DFT results

wurtzite GaN (P63mc), Li on Ga's site next to interstitial H, charge +1, spin 1, about Cs symmetry, nucleus: Ga with 4 N at 1.91 to 1.99 Å and 1 Li at 2.59 Å, 1.99 Å from the atom with the most spin, mean of 2 alike / DD-PBE0 on HSE06 geometries / quadrupole coupling eQVzz/h of ⁶⁹Ga 23.1 MHz / net spin on the atom (in its Voronoi cell) -0.002 electrons
beta-Ga2O3 (C2/m), K on Ga's site, charge -1, spin 1/2, on the Ga site with 6 O at a mean 2.00 Å, about C1 symmetry, nucleus: Ga with 4 O at 1.83 to 1.85 Å, 2.91 Å from the atom with the most spin / PBEsol on HSE06 geometries (remark: this charge is never the stable one) / quadrupole coupling eQVzz/h of ⁶⁹Ga 13.8 MHz / net spin on the atom (in its Voronoi cell) -0.002 electrons